- *CH3C(C)CHC(C)CH2 + *O → *CH3C(C)CHC(C)CH + *OH on Ru(0001): harmonic transition-state theory on rev-vdW-DF2 (remark: this method missed its lab check on barriers) log10(kf/s⁻¹) at 200 °C, per site at unit coverages -4.4, log10(kf/s⁻¹) at 300 °C, per site at unit coverages -1.3, log10(kf/s⁻¹) at 400 °C, per site at unit coverages 0.9, log10 kb (s⁻¹ per site, unit coverages) at 300 °C 6.1